rev-vdW-DF2 gives SiF₄ adsorbed on the W(110) surface a zero-point energy change on adsorption of 0.01 eV, a net Bader charge on the adsorbate of -0.09 e, a work function change on adsorption (one adsorbate per 1.14 nm²) of -0.07 eV and a highest harmonic wavenumber of the adsorbate of 978 cm-1. transition-state theory on rev-vdW-DF2//r2SCAN+rVV10 gives the reaction H* + H* → H2(g) (recombinative desorption) at two neighbouring top atoms (Ge-H and Ge-H) on H-terminated Ge(111) (1.25 nm² simulation cell) (remark: r2SCAN+rVV10 missed its lab check on barriers) a log10 of the rate constant of crossing the barrier in s⁻¹ (300 °C) of 1.1, a log10 of the rate constant of crossing the barrier in s⁻¹ (400 °C) of 2.9 and a log10 of the rate constant of crossing the barrier in s⁻¹ (500 °C) of 4.3. ωB97M-V/C-PCM//B3LYP-D4 gives the aqueous cleavage of the Zn-O bond of Zn(OH)(H2O)2-OSn(OH)3 (a cluster model of an oxide of In, Ga, Zn or Sn, such as IGZO or ITO) by H2O2 (keeping its O-O bond) (3 further explicit waters, etchant at 1 mol/L, a path on which the metal first binds the new group) (remark: this method missed its lab check; the metal has fewer neighbors than in many solids, so may react far more easily than its film; the metal may hold too few waters; ωB97M-V's barriers on metals are below measured ones; forms with a further bridge, which can be much lower, were left out) a Gibbs energy barrier at 25 °C (largest rise from the reactants or any minimum reached first) of 29.4 kJ/mol and a log10 of the Eyring rate per bond in s⁻¹ (25 °C, 1 mol/L of etchant) of 7.6. r2SCAN gives a Zn atom (bonded to 4 O; to 5 O without the defect; 2.83 Å from the defect) at an O vacancy holding one H (charge +1; as H on metal; the missing O was bonded to 1 In, 1 Ga and 2 Zn; nearest metals Ga at 1.7 Å, Zn at 2.1 Å, In at 2.5 Å, Zn at 2.8 Å and Zn at 3.5 Å) in amorphous 4:2:3 indium-gallium-zinc oxide (remark: not checked against measurements; a learned potential made the glass; without the cell's charged background, about 0.2 eV higher per unit of positive charge; with the core hole its sign may differ) an initial-state Zn 1s binding-energy shift (relative to its element's mean in the defect-free film) of 0.10 eV and an initial-state Zn 1s binding-energy shift (relative to the same atom without the defect) of 0.23 eV. HSE06 gives interstitial H in alpha-quartz SiO2 in P3221 (charge 0, spin 1/2, about C2 symmetry, nucleus: O with 2 Si at 1.61 Å, 2.36 Å from the atom with the most spin, mean of 2 alike) (remark: this charge is never the stable one) a principal ¹⁷O hyperfine value (smallest in size) of -11.1 MHz, a principal ¹⁷O hyperfine value (middle in size) of -11.2 MHz, a principal ¹⁷O hyperfine value (largest in size) of -23.9 MHz and a core-polarization part of the isotropic ¹⁷O hyperfine coupling of 2.96 MHz. r2SCAN gives a V_O defect in the vicinity of the polar-face 4H-SiC/nitrided SiO₂ interface (1.5 Å inside amorphous SiO₂ from interface 2 between nitrided SiO₂ and the (0001̄) C face of 4H-SiC, 2-fold Si-coordinated site) (remark: one site in one model; the same calculation in HSE06 missed its lab check) a transition level above valence band of 4H-SiC (+2/0) of 0.21 eV. transition-state theory on HSE06-D3(BJ)//r2SCAN+rVV10 predicts that the reaction Ru(chd)(CO)3 → Ru(chd)(CO)2* + CO (Ru(chd)(CO)3 = tricarbonyl(1,3-cyclohexadiene)ruthenium) on amorphous Al2O3 with 7.2 OH per nm² (1.11 nm² cell, gas at 10 Pa) (remark: r2SCAN+rVV10 missed its lab check on sticking probabilities; one patch of a glass that a learned potential made; other bonds change too; the slab has a lower form) has a Arrhenius activation energy of the reaction from the adsorbed state (250 °C) of 1.59 eV, a log10 of the rate constant of the reaction from the adsorbed state in s⁻¹ (250 °C) of -1.9, a log10 of the reverse rate constant in s⁻¹ (250 °C) of 5.5 and a log10 of the reaction probability per collision (250 °C) of -11.7. HSE06 on r2SCAN geometries gives an O atom (neighbours Ga at 1.83 Å (which has 4 O), Ga at 1.86 Å (3 O), In at 2.22 Å (6 O); 3.11 Å from the defect) at an O vacancy (charge +1; the missing O was bonded to 2 In and 1 Ga; nearest metals In at 2.4 Å, In at 2.5 Å, Ga at 3.1 Å, Ga at 3.1 Å and In at 3.5 Å) in low-density a-InGaZnO₄ (ρ = 5.24 g/cm³) (remark: not checked against measurements; a learned potential made the glass; this form is never the stable one in HSE06) an isotropic ¹⁷O hyperfine coupling of -57.0 MHz, a principal ¹⁷O hyperfine value (smallest in size) of -44.9 MHz, a principal ¹⁷O hyperfine value (middle in size) of -45.7 MHz and a principal ¹⁷O hyperfine value (largest in size) of -80.4 MHz. LAK on r2SCAN geometries predicts that a Zn atom (bonded to 4 O; 2.80 Å from the defect) at interstitial H (charge +1; as a hydroxyl; nearest metals Zn at 2.4 Å, Zn at 2.4 Å, Zn at 2.5 Å, Zn at 2.7 Å and Zn at 2.8 Å) in amorphous 1:1:4 indium-gallium-zinc oxide (remark: such values missed their lab check; a learned potential made the glass) has a quadrupole coupling C_Q of ⁶⁷Zn of 23.2 MHz. harmonic transition-state theory on r2SCAN+rVV10//rev-vdW-DF2 predicts that AlH(CH₃)Cl_ads → AlH(CH₃)_ads + Cl_ads on aluminum-terminated Al₃Ta(110) (remark: the same calculation in rev-vdW-DF2 missed its lab check on barriers) has a log10 of the forward rate constant in s⁻¹ (200 °C) of 8.0, a log10 of the forward rate constant in s⁻¹ (300 °C) of 9.0, a log10 of the forward rate constant in s⁻¹ (400 °C) of 9.6, a log10 of the backward rate constant in s⁻¹ (300 °C, per site at unit coverages) of 13.0 and a log10 of the reaction probability per collision from the gas (300 °C) of 0.0. r2SCAN gives an extra Na atom in amorphous W4N (relaxed from the largest voids, mean over sites) (remark: not checked against measurements; a learned potential made the glass; the glass settled further at some sites) a solution energy (against bulk Na) of 2.63 eV. PBEsol ΔSCF on r2SCAN+rVV10 geometries predicts that an N atom (bonded to 2 C and Ti; one of 4 alike) of gaseous tetrakis(dimethylamido)titanium (Ti(NMe2)4) (gas phase, single molecule) has a core-level N 1s binding energy (from the vacuum level, calibrated to one measured line) of 403.00 eV and a core-level N 1s binding-energy shift (relative to N bonded to 3 H in gaseous NH3) of -2.52 eV. LDA gives Pca2₁ ZrO₂ with 6.25% Y on cation sites and compensating vacancies on 1.56% of O sites, dopants filling adjacent cation planes perpendicular to the b axis in turn (zero external stress, Zr₃₀Y₂O₆₃ periodic cell, one domain, index 1 for the long axis and 3 for the polar axis, pointing along P relative to fluorite) (remark: not checked against measurements) an elastic constant C44 of 81 GPa, an elastic constant C55 of 80 GPa and an elastic constant C66 of 115 GPa. r2SCAN+rVV10 gives the reaction Ru(chd)(CO)3 → Ru(chd)(CO)2* + CO* (Ru(chd)(CO)3 = tricarbonyl(1,3-cyclohexadiene)ruthenium) at a full inhibitor layer of butanal (bound by butanal → C4H7O* + ½ H2; 5.6 per nm²), less one molecule per cell, on bare TiN(100) surface (1.78 nm² periodic slab model) (remark: not checked against measurements; its electronic state is in doubt) an activation barrier (from the adsorbed state) of 1.79 eV. transition-state theory on PBEsol with r2SCAN+rVV10's prefactor gives an isolated Mo adatom on Ta(110) whose top layer contains Pd at a fraction of 1/4 (remark: not checked against measurements; the added element's arrangement is assumed; the prefactor is assumed, and may be tenfold off) a rate per path of exchange with a surface atom (25 °C) of 5.5e-06 s⁻¹, a rate per path of exchange with a surface atom (100 °C) of 0.023 s⁻¹, a rate per path of exchange with a surface atom (250 °C) of 310 s⁻¹ and a rate per path of exchange with a surface atom (400 °C) of 61000 s⁻¹. TASK on r2SCAN geometries gives monoclinic β-Ga₂O₃ (C2/m) with 2.5% of the Ga atoms replaced by Ti (9.5×10²⁰ cm⁻³) (neutral dopant in a periodic supercell, site coordinated by 6 O, undoped r2SCAN lattice parameters, without SOC) (remark: not checked against measurements) a theoretical band gap of the undoped host of 4.059 eV. r2SCAN+rVV10 predicts that AlMe3 adsorbed on bare Ag(111) (0.87 intact molecules per nm²) (remark: this method missed its lab check; counts from the monomer, though the vapour can be largely dimers) has an adsorption energy (negative if bound) of -0.91 eV. HSE06 predicts that a Zn interstitial defect in trigonal Te in P3₁21, #152 (μi = μi(pure element) for every species) (remark: an unsure finite-size correction; a lower state may be missing; not checked against measurements) has a formation energy with Fermi level in mid gap of 0.72 eV, a most stable charge with Fermi level in mid gap of 0.00 e, a formation energy with Fermi level at valence band top (charge +2) of 0.01 eV and a formation energy with Fermi level at valence band top (charge 0) of 0.72 eV. r2SCAN + T-matrix and Boltzmann transport predicts that Co on Si's site in diamond cubic Si in Fd-3m (neutral, 1 unpaired electron, 1e20 defects/cm³) (remark: this method missed its lab check; leaves out scattering by the defect's spin or reorientation; rough, as its electronic state depends on the k-points) has a lattice thermal conductivity at 200 K of 53.9 W/(m K), a lattice thermal conductivity at 400 K of 37.1 W/(m K) and a lattice thermal conductivity at 600 K of 28.7 W/(m K). a mean-field microkinetic model on rev-vdW-DF2 (worse than guessing on published processes) gives thermal ALD of TaSi2 on Si-terminated TaSi2(10-12) from TaF5, then Si2H6 (doses: 10 Pa for 2 s then 100 Pa for 10 s, with 5 s purges) (remark: this model missed its lab check; some by-products' volatility is assumed; saturation is unsure, as dense layers rebuild the surface; self-limited growth; the amount may depend on the film's assumed reach) a net Si growth per cycle (300 °C) of 23 atoms/nm², a net Ta growth per cycle (300 °C) of 11 atoms/nm², a net Si growth per cycle (400 °C) of 22 atoms/nm² and a net Ta growth per cycle (400 °C) of 11 atoms/nm². r2SCAN-D4//ωB97X-D3(BJ) predicts that bond scission in a free PtCl(CO) molecule to form PtCl and CO (remark: not checked against measurements) has a bond dissociation energy at 0 K of 3.11 eV. r2SCAN on HSE06 geometries predicts that a Ti interstitial defect in β-Si₃N₄ in P6₃/m, #176 (charge +1, spin 3/2, about S6 symmetry, nucleus: Si with 4 N at 1.71 to 1.76 Å, 2.82 Å from the atom with the most spin, mean of 6 alike) (remark: the isotropic part lacks core polarization) has an isotropic ²⁹Si hyperfine coupling a of -0.80 MHz and an axial ²⁹Si hyperfine coupling b (A∥ = a + 2b) of -0.88 MHz. HSE06+D3(BJ) gives an O vacancy with added 2 H near the interface of amorphous HfO2 on monolayer WSe2 (at a depth of 2.0 Å in amorphous HfO₂ from interface 1) (remark: one site in one model; one charge is only metastable; this method missed its lab check) a transition level above valence band of monolayer WSe2 (+2/+1) of 2.41 eV and a transition level above valence band of monolayer WSe2 (+1/0) of -0.17 eV. r2SCAN+rVV10 gives m-HfO₂ (P21/c) (epitaxial constraint: polar phase (001), biaxial strain 0%, orientation chosen by lowest energy for this phase) (remark: not checked against measurements) a mean static permittivity (at fixed strain) of 17.3, a static permittivity normal to the film (at fixed strain, with its long axis along the film's normal and its twofold axis in the film's plane) of 14.5, a mean optical permittivity of 4.61, a lowest principal static permittivity (at fixed strain) of 14.2, a middle principal static permittivity (at fixed strain) of 18.5 and a highest principal static permittivity (at fixed strain) of 19.3. PBEsol on rescaled r2SCAN geometries gives a self-supporting film (orientation (001), thickness 0.59 nm) of NbAs in I4₁md, #109 (4 atomic planes, different top and bottom terminations (top: Nb), ordered array of 8.3 O adatoms per nm² on the upper surface, at 300 K, current flow in the better-conducting in-plane ⟨100⟩ direction) (remark: not checked against measurements) a ballistic conductance per width (Fermi level shifted by -0.2 eV) of 3.48 G₀/nm, a ballistic conductance per width (Fermi level shifted by -0.1 eV) of 3.76 G₀/nm, a ballistic conductance per width (Fermi level shifted by +0.1 eV) of 4.07 G₀/nm and a ballistic conductance per width (Fermi level shifted by +0.2 eV) of 4.12 G₀/nm. PBE0-D3(BJ)//ωB97X-D3(BJ) gives gaseous WF5⁻ (triplet, anion of: tungsten pentafluoride) (remark: the singlet is spin-contaminated, so the true gap is probably about twice this) an electronic energy of the singlet relative to the triplet of 0.27 eV. PBE0-D3(BJ)//ωB97X-D3(BJ) gives the gas-phase ion-pair formation e⁻ + Fe(CO)3(NMe3) → Fe(CO)3⁻ + NMe3⁺ + e⁻ (remark: not checked against measurements; a ground state's spin is unsure) a thermochemical threshold energy at 0 K of 7.35 eV. CCSD(T)//PBE0-D3(BJ) gives the gas-phase reaction HfH2 → HfH + H (remark: not checked against measurements; spin-orbit coupling is treated only roughly) a bond dissociation enthalpy at 298 K of 296.3 kJ/mol. PBEsol on HSE06 geometries gives a Zr monovacancy in zircon (ZrSiO₄) (charge -3, spin 1/2, about Cs symmetry, nucleus: Zr with 8 O at 1.97 to 2.38 Å, 2.37 Å from the atom with the most spin) (remark: this charge is never the stable one; the state is in doubt; the isotropic part lacks core polarization) an axial ⁹¹Zr hyperfine coupling b (A∥ = a + 2b) of 0.33 MHz. PBEsol predicts that rutile-phase TiO₂ containing 1 Al and 1 Sb in place of Ti atoms per 8 formula units (T = 0 K, single domain, strain fixed at the zero-stress geometry, most favorable configuration found, SG Cm, ideal rutile cell axes, a ≤ b) (remark: the same calculation in r2SCAN+rVV10 missed its lab check; functionals disagree on whether it's polar; the cell is polar, so this may be a frozen ferroelectric's response; undoped rutile TiO2 comes out much too soft) has a permittivity between fields of ±1 MV/cm (along c) of 139, a polarization induced by 1 MV/cm (along c, in the stiffer sense) of 11.92 μC/cm², an energy density stored at 1 MV/cm (along c, in the stiffer sense) of 5.31 J/cm³, a polarization induced by 1 MV/cm (along c, in the softer sense) of 12.56 μC/cm² and an energy density stored at 1 MV/cm (along c, in the softer sense) of 5.68 J/cm³. rev-vdW-DF2 gives SiH₄ on Pt(111) precovered with 0.25 ML O in fcc sites, (2×2) cell (coverage 0.94 per nm², reacted: split into SiH (on O and Pt) and 3 × H (on Pt), 3 Si-H bonds opened) (remark: not checked against measurements; other products may be lower) a reactive adsorption energy from the gas (negative if exothermic) of -3.50 eV. RPBE on r2SCAN geometries gives Li interstitial in a-TaN (starting positions at the largest voids, after relaxation, mean over sites) (remark: the same calculation in r2SCAN missed its lab check; a learned potential made the glass; the glass settled further at some sites; single hops understate the barrier to diffusion) a barrier of the easiest single hop of 1.38 eV and a solution energy at the easiest hop's saddle (against bulk Li) of 0.81 eV.